Computed values

LDA on r2SCAN+rVV10 geometries gives a free-standing (-111) film of 5 cation layers cut from monoclinic (P21/c) Hf0.5Zr0.5O2 (Hf and Zr in alternate planes, with 5 H2O taken up on each face per 44 Å² cell) (remark: not checked against measurements) an energy measured from the monoclinic (P21/c) bulk and a reservoir of free H2O at 0 K of -344.0 meV per cation.